First-principles data

r²SCAN gives Y2Cu(SO4)2(TeO3)2 in P-1 a largest sphere-integrated spin magnetisation of 0.69 μB.

r²SCAN predicts that CaCoAs2 in P4/nmm has a largest sphere-integrated spin magnetisation of 1.02 μB.

r2SCAN+U predicts that K3Ac2PuO6 in C2/m has a largest sphere-integrated spin magnetisation of 4.44 μB.

r2SCAN+U gives SrLaCoMnO6 in Cm a largest sphere-integrated spin magnetisation of 2.91 μB.

r2SCAN+U gives Y2MgCrO6 in P-1 a largest sphere-integrated spin magnetisation of 1.66 μB.

r2SCAN+rVV10 predicts that BaYMnSe4 in P-1 has a largest sphere-integrated spin magnetisation of 3.89 μB.

r2SCAN+rVV10 predicts that HgUCl5 in Imma has a largest sphere-integrated spin magnetisation of 1.13 μB and a relative energy of the lowest-lying non-altermagnetic spin structure (lowest altermagnet taken as zero) of -1.2 meV per magnetic atom.

r2SCAN+U+rVV10 predicts that Na6NiBr6Cl2 in Fm-3m has a largest sphere-integrated spin magnetisation of 1.66 μB.

r²SCAN gives Y7Ru2Bi2 in Imm2 a largest sphere-integrated spin magnetisation of 0.31 μB.

r²SCAN predicts that Sc5Co6Al in Cmmm has a largest sphere-integrated spin magnetisation of 1.14 μB.

r²SCAN gives ScCo2Al in Fm-3m a largest sphere-integrated spin magnetisation of 0.65 μB.

r²SCAN predicts that CoIr5 in Amm2 has a largest sphere-integrated spin magnetisation of 2.13 μB.

r2SCAN+rVV10 predicts that La2CoC in Immm has a largest sphere-integrated spin magnetisation of 0.45 μB.

r²SCAN predicts that Sc5MnCu4 in P4/mmm has a largest sphere-integrated spin magnetisation of 3.95 μB.

r²SCAN gives Cs2Co3(N3)8 in P21/c a largest sphere-integrated spin magnetisation of 2.44 μB, a mean spin-splitting energy over the uppermost 1 eV of the occupied bands of 0.007 eV, a splitting between spin-up and spin-down bands averaged over the bottom 1 eV of empty states of 0.003 eV and a relative energy of the lowest-lying non-altermagnetic spin structure (lowest altermagnet taken as zero) of 0.0 meV per magnetic atom.

r2SCAN+U+rVV10 predicts that Cd2FeI6 in C2/m has a largest sphere-integrated spin magnetisation of 3.67 μB.

r²SCAN predicts that WCrMn in Imma has a largest sphere-integrated spin magnetisation of 2.05 μB and a relative energy of the lowest-lying non-altermagnetic spin structure (lowest altermagnet taken as zero) of -68 meV per magnetic atom.

r²SCAN gives La2Co4GaGe3 in P-4m2 a largest sphere-integrated spin magnetisation of 1.50 μB.

r2SCAN+U predicts that KCuFe(PO4)2 in P21/c has a largest sphere-integrated spin magnetisation of 4.04 μB and a relative energy of the lowest-lying non-altermagnetic spin structure (lowest altermagnet taken as zero) of -5.1 meV per magnetic atom.

r²SCAN gives VPd9Ga2 in P4/mmm a largest sphere-integrated spin magnetisation of 1.40 μB.

r²SCAN predicts that FeIr3 in Imm2 has a largest sphere-integrated spin magnetisation of 3.27 μB.

r2SCAN+U predicts that MnGa2MoO8 in Cmmm has a largest sphere-integrated spin magnetisation of 2.58 μB.

r²SCAN gives CuCrHfS4 in P2/m a largest sphere-integrated spin magnetisation of 2.74 μB.

r2SCAN+U gives Ba2Mo3O10 in C2/m a largest sphere-integrated spin magnetisation of 0.51 μB.